Computed values

Compound; Case; Method; Maximum harmonic frequency ω_max [cm-1]
aqueous [FeBr(H2O)5]²⁺; octahedral, sextet; B3LYP-D4/C-PCM with no outer waters; 3802
neutral complex [MoO2(H2PO4)(OH)(H2O)2] in water; "distorted octahedral, singlet, ligand bound by 1 phosphoryl O, protonated at phosphoryl O ×2; ligand, in any protonation state: phosphate"; B3LYP-D4/C-PCM with no outer waters; 3796
[In(CH3N5)(OH)2(H2O)3]+ (solvent: water); "distorted octahedral, singlet, ligand bound by 1 ring N, protonated at ring N; ligand, in any protonation state: 5-aminotetrazolate"; B3LYP-D4/C-PCM with no outer waters; 3811
neutral complex [Zr(H3SiO4)2(OH)2(H2O)3] in water; "pentagonal bipyramidal, singlet, ligand bound by 2 O, protonated at O ×6; ligand, in any protonation state: silicate"; B3LYP-D4/C-PCM with no outer waters; 3854
aqueous [Sc(NH2OH)(H2O)6]³⁺; "capped octahedral, singlet, ligand bound by 1 O on N, protonated at amine N; ligand, in any protonation state: hydroxylamine"; B3LYP-D4/C-PCM with no outer waters; 3827
[Fe(NH2OH)(OH)(H2O)4]+ (solvent: water); "octahedral, quintet, ligand bound by 1 amine N, protonated at O on N; ligand, in any protonation state: hydroxylamine"; B3LYP-D4/C-PCM with no outer waters; 3834
H3PO2(aq); "singlet, protonated at O; ligand, in any protonation state: hypophosphite"; B3LYP-D4/C-PCM with no outer waters; 3726
[HfCl(OH)(H2O)6]²⁺ in aqueous solution; trigonal dodecahedral, S = 0; B3LYP-D4/C-PCM with no outer waters; 3819
aqueous-phase [CdF2(OH)(H2O)]−; distorted tetrahedral, singlet; B3LYP-D4/C-PCM with no outer waters; 3828
aqueous-phase [HfF(OH)4(H2O)]−; geometry: octahedral, multiplicity: 1; B3LYP-D4/C-PCM with no outer waters; 3852
[CoF(H2O)5]+ (solvent: water); octahedral, spin multiplicity 4; B3LYP-D4/C-PCM with no outer waters; 3830
[CrCl(H2O)4]+ (solvent: water); square pyramidal, quintet; B3LYP-D4/C-PCM with no outer waters; 3837